HSE06 predicts that trigonal Be3 Mg3 Se4 Te2 [P3m1, no. 156] has an atomic volume of 23.5 Å³/atom.